tetragonal Pd$_2$CuSn (P4/mmm) | HSE06 | frequency of the lowest Γ-point optical mode (negative values denote imaginary frequencies): 85.85 cm⁻¹
trigonal AgCo$_4$Ni$_3$ (P3m1), (0001)-plane biaxial strain: -0.75% | r²SCAN | V/N: 11.4 Å3/atom